Task: estimate the DFT-r2SCAN result for a random alloy of SrTi0.25Ru0.75O3 (Pm-3m).
Answer: formation energy per atom -2.4 eV per atom